Computed values

| Formula | Symmetry | Case | Method | Remark | Result |
|---|---|---|---|---|---|
| 3C-silicon carbide | - | complex formed by a missing C atom and an O dopant on a C site, 3C polytype, charge +1, spin 1/2, about Cs symmetry, nucleus: C with 4 Si at 1.87 to 2.02 Å, 3.42 Å from the atom with the most spin, mean of 2 alike | r2SCAN on HSE06 geometries | in a test radical the isotropic part was over 25% off the all-electron value | A_iso(¹³C) 44.2 MHz; dipolar ¹³C hyperfine coupling constant T (A∥ = a_iso + 2T) 4.90 MHz |
| baddeleyite-type hafnium oxide | - | C dopant on an O site, charge +3, spin 1/2, on the O site with 3 Hf at a mean 2.08 Å, about C1 symmetry, nucleus: C with 2 O at 1.38 to 1.40 Å and 3 Hf at 2.31 to 2.63 Å, part of the defect and with the most spin | HSE06 hybrid DFT | - | A_iso(¹³C) 93.6 MHz; dipolar ¹³C hyperfine coupling constant T (A∥ = a_iso + 2T) 59.9 MHz; integrated spin magnetization in the atom's Voronoi volume 0.546 electrons; spin-up minus spin-down s occupation in the atom's PAW sphere 0.023 electrons; net p-electron spin within the atom's projector augmented-wave sphere 0.298 electrons |
| diamond (carbon) | - | substitutional Al dopant, charge +1, spin 1, about C3v symmetry, nucleus: C with 4 C at 1.53 to 1.55 Å, 2.35 Å from the atom with the most spin, mean of 9 alike | r2SCAN on HSE06 geometries | probably depends on the cell's size; in a test radical the isotropic part was over 25% off the all-electron value | A_iso(¹³C) 6.04 MHz; dipolar ¹³C hyperfine coupling constant T (A∥ = a_iso + 2T) 2.20 MHz |
| α-quartz silica | - | complex formed by a Ge dopant on a Si site and a C dopant on a Si site, charge +1, spin 1/2, about C1 symmetry, nucleus: C with 3 O at 1.27 to 1.28 Å, part of the defect, 2.48 Å from the atom with the most spin | DD-PBE0 on HSE06 geometries | - | A_iso(¹³C) 0.11 MHz; dipolar ¹³C hyperfine coupling constant T (A∥ = a_iso + 2T) 1.07 MHz; integrated spin magnetization in the atom's Voronoi volume -0.001 electrons |
| beta-silicon nitride | #176 | complex formed by interstitial O and a C dopant on a N site, charge +2, spin 1/2, on the N site with 3 Si at a mean 1.73 Å, about C1 symmetry, nucleus: C with 1 O at 1.38 Å, 1 N at 1.46 Å and 1 Si at 1.85 Å, part of the defect and with the most spin | HSE06 hybrid DFT | - | A_iso(¹³C) 121 MHz; dipolar ¹³C hyperfine coupling constant T (A∥ = a_iso + 2T) 77.0 MHz; integrated spin magnetization in the atom's Voronoi volume 0.697 electrons; spin-up minus spin-down s occupation in the atom's PAW sphere 0.030 electrons; net p-electron spin within the atom's projector augmented-wave sphere 0.400 electrons |